Computed values

Crystal; System; Theory; Remark; Result
amorphous form of InGaZnO4; "Ga atom (bonded to 4 O; 2.99 Å from the defect) at interstitial H (charge +1; as a hydroxyl; nearest metals Ga at 2.4 Å, Zn at 2.5 Å, Zn at 2.7 Å, Zn at 2.8 Å and Ga at 2.9 Å)"; r²SCAN; "such values missed their lab check; a learned potential made the glass; includes a lasting rearrangement of the glass"; "quadrupole interaction constant C_Q of the ⁷¹Ga nucleus 22.2 MHz; EFG asymmetry parameter η 0.48"
amorphous form of Ga2O3; Ga atom (bonded to 5 O at 1.84 to 1.97 Å), defect-free, quenched sample 1; r2SCAN with semicore states; "such values missed their lab check; a learned potential made the glass"; quadrupole interaction constant C_Q of the ⁷¹Ga nucleus 20.1 MHz